DFT results

r²SCAN+rVV10 gives RbAgHfTeSe2 (space group P21/m) a zz component of the Hf electric-field-gradient tensor in its principal axis system of -9.51 ×10²¹ V/m², an asymmetry parameter of the electric field gradient at Hf of 0.84, an unsigned quadrupole coupling constant (QCC) of Hf of 775 MHz, a highest NQR transition frequency for Hf of 154 MHz, a zz component of the Te electric-field-gradient tensor in its principal axis system of 22.5 ×10²¹ V/m² and an asymmetry parameter of the electric field gradient at Te of 0.02. r²SCAN+rVV10 predicts that Y4SbP2 (space group Cmcm) has a calculated E_gap of 0.00 eV.